With r2SCAN+rVV10 with HSE06 band edges, we obtain for the InOCl/In2Se3-oct vdW heterojunction (remark: this method failed a lab check: barrier for holes) a valence band step from InOCl to In2Se3-oct of 1.82 eV. Calculations on the GaS/In2Se3-tet vdW heterojunction with r2SCAN+rVV10 with HSE06 band edges (remark: this method failed a lab check: barrier for holes) yield a valence band step from GaS to In2Se3-tet of 1.34 eV. With r2SCAN+rVV10 with HSE06 band edges, we obtain for the CF/MoS2 vdW heterojunction (remark: this method failed a lab check: barrier for holes) a valence band step from CF to MoS2 of 2.73 eV. Calculations on the SrFI/BiOBr vdW heterojunction with r2SCAN+rVV10 with HSE06 band edges (remark: this method failed a lab check: barrier for holes) yield a valence band step from SrFI to BiOBr of -0.731 eV. Calculations on the GaS/Sb2Te2Se vdW heterojunction with r2SCAN+rVV10 with HSE06 band edges (remark: this method failed a lab check: barrier for holes) yield a valence band step from GaS to Sb2Te2Se of 1.61 eV. Calculations on the PbO/HgI2 vdW heterojunction with r2SCAN+rVV10 with HSE06 band edges (remark: this method failed a lab check: barrier for holes) yield a valence band step from PbO to HgI2 of -0.905 eV. With r2SCAN+rVV10 with HSE06 band edges, we obtain for the Mo0.75W0.25S2/HfSe2 vdW heterojunction (remark: this method failed a lab check: barrier for holes) a valence band step from Mo0.75W0.25S2 to HfSe2 of 0.267 eV. With r2SCAN+rVV10 with HSE06 band edges, we obtain for the MoSeS/ZrS2 vdW heterojunction (remark: this method failed a lab check: barrier for holes) a valence band step from MoSeS to ZrS2 of -0.678 eV. Calculations on the SnSe2/MoO3 vdW heterojunction with r2SCAN+rVV10 with HSE06 band edges (remark: unreliable, as it has next to no gap; this method failed a lab check: barrier for holes) yield a valence band step from SnSe2 to MoO3 of -2.42 eV. Calculations on GaGeTe on GaS with r2SCAN+rVV10 with HSE06 band edges (remark: this method failed a lab check: barrier for holes) yield a valence band step from GaGeTe to GaS of -1.52 eV. Calculations on the SnO/Mo0.5W0.5Te2 vdW heterojunction with r2SCAN+rVV10 with HSE06 band edges (remark: this method failed a lab check: barrier for holes) yield a valence band step from SnO to Mo0.5W0.5Te2 of 1.21 eV. Calculations on CaI2 on PbI2 with r2SCAN+rVV10 with HSE06 band edges (remark: this method failed a lab check: barrier for holes) yield a valence band step from CaI2 to PbI2 of 0.291 eV. Calculations on the CdPSe3/PtSSe vdW heterojunction with r2SCAN+rVV10 with HSE06 band edges (remark: this method failed a lab check: barrier for holes) yield a valence band step from CdPSe3 to PtSSe of 0.272 eV. With r2SCAN+rVV10 with HSE06 band edges, we obtain for the SnSe2/WSi2N4 vdW heterojunction (remark: unreliable, as it has next to no gap; this method failed a lab check: barrier for holes) a valence band step from SnSe2 to WSi2N4 of 0.788 eV. With r2SCAN+rVV10 with HSE06 band edges, we obtain for the HfS2/Mo0.5W0.5Se2 vdW heterojunction (remark: this method failed a lab check: barrier for holes) a valence band step from HfS2 to Mo0.5W0.5Se2 of 1.40 eV. Calculations on the In2Se3-oct/SnSb2Te4 vdW heterojunction with r2SCAN+rVV10 with HSE06 band edges (remark: unreliable, as it has next to no gap; this method failed a lab check: barrier for holes) yield a valence band step from In2Se3-oct to SnSb2Te4 of 1.69 eV.